Calculated properties

| Compound | Space group | Case | Theory | Remark | Theoretical band gap [eV] | experiment |
|---|---|---|---|---|---|---|
| Ba2TiSnO6 | Fm-3m | - | GGA-PBEsol | - | 3.02 | - |
| Zn<sub>6</sub>S<sub>5</sub>Se | C222 | - | LDA | - | 1.72 | - |
| LiIr | P-6m2 | - | HSE | - | 0.00 | - |
| calcite-type GaBO3 | R-3c | - | HSE12s | - | 6.71 | - |
| KAuCl2 | R-3m, #166 | - | mTASK | - | 5.42 | - |
| LiK2BiBr6 | R3 | - | GGA-PBEsol | - | 3.12 | - |
| CaNbNO<sub>2</sub> | P4mm | - | LDA | - | 1.82 | CaNbNO2 (Pnma): optical gap = 1.9 eV (powder, diffuse reflectance onset) |
| ordered Mg<sub>0.4</sub>Zn<sub>0.6</sub>S<sub>0.6</sub>Se<sub>0.4</sub> | Cm | - | HSE | - | 3.17 | - |
| LaPtAs | I4<sub>1</sub>md | biaxially strained by -1.5% in the (110) plane | HSE | - | 0.00 | - |
| Sr2LaFe3O9 | P-3m1 | - | PBEsol+DMFT | - | 0.00 | - |
| InGa<sub>2</sub>BAs<sub>3</sub>P | Cm | - | LDA | doubtful: the gap is so narrow that the bands may be crossed or inverted | 0.08 | - |
| Ag<sub>2</sub>SiTeO<sub>6</sub> | R3 | - | HSE | - | 2.43 | - |
| Co<sub>2</sub>Al<sub>2</sub>Si | P-3m1 | +1% axial strain in the [0001] direction | r²SCAN | - | 0.00 | - |
| Ni3AuSn2 | P6/mmm | - | WC | - | 0.00 | - |
| Sr2CaAl | P4mm | - | r²SCAN | - | 0.00 | - |
| HfCu<sub>3</sub>S<sub>4</sub> | P-43m | lattice parameters set to HfAg<sub>3</sub>S<sub>4</sub> values | HISS | - | 0.00 | - |